Calculated properties

With DFT-PBEsol, we obtain for ordered Hf₀.₅Zr₀.₅Ni₂Cu₃ (Immm) a polycrystalline P-wave velocity of 5.439 km/s, a transverse elastic wave velocity in the polycrystal of 2.853 km/s and a θD from elastic constants of 405.6 K. Calculations on TaAlCu4 (F-43m) with PET-OMat-S (machine-learned potential) yield a polycrystalline P-wave velocity of 4.697 km/s, a transverse elastic wave velocity in the polycrystal of 2.025 km/s and a θD from elastic constants of 286.7 K. Calculations on CoCu₅ (Cmmm) with DFT-PBEsol yield a polycrystalline P-wave velocity of 5.267 km/s, a transverse elastic wave velocity in the polycrystal of 2.605 km/s and a θD from elastic constants of 389.5 K. With PET-OMAD-S (machine-learned potential), we obtain for LiIrIn₂ (Fm3̄m) a polycrystalline P-wave velocity of 3.883 km/s, a transverse elastic wave velocity in the polycrystal of 1.887 km/s and a θD from elastic constants of 246.8 K. With PET-OMat-S (machine-learned potential), we obtain for Li₃VSe₄ (P4̄3m) a polycrystalline P-wave velocity of 2.381 km/s, a transverse elastic wave velocity in the polycrystal of 1.253 km/s and a θD from elastic constants of 134.3 K. Calculations on Ba2Ir2CoRhB4 (C222) with HSEsol yield a polycrystalline P-wave velocity of 4.781 km/s, a transverse elastic wave velocity in the polycrystal of 2.776 km/s and a θD from elastic constants of 359.5 K. Calculations on AlNb2MoW2 (C2/m) with DFT-PBEsol yield a polycrystalline P-wave velocity of 5.239 km/s, a transverse elastic wave velocity in the polycrystal of 2.482 km/s and a θD from elastic constants of 329.8 K. Calculations on ordered Sr₁.₅Ca₀.₅Pt₃Zn (R3m) with DFT-PBEsol yield a polycrystalline P-wave velocity of 3.925 km/s, a transverse elastic wave velocity in the polycrystal of 2.044 km/s and a θD from elastic constants of 255.2 K.